First-principles data

tetragonal EuMo2Ge2N [P4/mmm] | r²SCAN | compression modulus 155 GPa
orthorhombic HfMoMn [Imma] | r²SCAN | enthalpy of formation -0.14 eV atom⁻¹